Calculated properties

- Cr1 Ni6 Ta1 [Pmm2]: DFT (PBEsol) cell volume per atom 11.2 Å³/atom